Calculated properties

formula; symmetry; system; functional; remark; result
(0 0 1)-oriented LaY4In5 surface; P4/mmm; outermost layer In, subsurface Y, In, Y, In and Y; r²SCAN; -; electron work function 4.02 eV
InGaZnO4; P2/m; v_Ga, an ordered alloy; HSE; v_Ga can rearrange into a lower defect; "metastable (-2/-1) CTL above the VBM 1.47 eV; metastable (-2/-1) CTL below the CBM 1.51 eV; metastable (-3/-2) CTL above the VBM 1.61 eV; metastable (-3/-2) CTL below the CBM 1.37 eV"
(1 0 -1)-oriented Gd(NO3)(OH)2 surface; P21; outermost layer half a layer of O, subsurface N (out of NO), O (out of GdO), O, Gd (out of GdO), O (out of NO), H, H, half a layer of O and 2 O, from the bulk band edges; HSE; -; ionization energy 9.43 eV
1T-ZrS2; P-3m1; Al on Zr's site; HSE; -; "(-1/+1) CTL above the VBM 0.38 eV; (-1/+1) CTL below the CBM 1.33 eV"